Simulation summary

LDA run on M'-YTaO₄ in No. 13, initial space group Pc finished: relative energy E_rel (reference: P2/c structure) = 0.00 meV/atom
PET-OMAD-S (machine-learned potential) run on SnGe in F-43m finished: relative energy E_rel (reference: P2/c structure) = -67.81 meV/atom